DFT results

r²SCAN with HSE06 band edges predicts that Ru₂Si/silicon(110), with segregated Se (remark: this method failed its lab check) has an n-SBH of 0.27 eV and a p-SBH of 0.85 eV.